Within r2SCAN+rVV10, a regular Si-O bond near the interface of SiO$_2$ on Si$_{0.5}$Ge$_{0.5}$(001) strained to Si (0.6 Å into the Si0.5Ge0.5 from interface 1, total charge 0, reaction: Si-O + HF → Si-F + H-O) (remark: one path at one site in one model; not checked against measurements) is found to have an energy of the reaction-path starting point relative to the neutral site and HF at infinite separation of -0.20 eV, an E$_{TS}$ − E(site⁰) − E(HF, gas) of 0.82 eV and an energy change from the isolated neutral site and gaseous HF to the final state of 0.41 eV.